WS2/MoS2/WS2 trilayer with AbA BcB CaC stacking (bottom to top), stacking listed bottom to top, anions in uppercase, layers strained to a common in-plane lattice constant / r2SCAN+rVV10 (remark: not checked against measurements) / interlayer electron transfer from layer 1 up to layer 2: 2.59 ×10¹² cm⁻² / interlayer electron transfer from layer 2 up to layer 3: 0.77 ×10¹² cm⁻²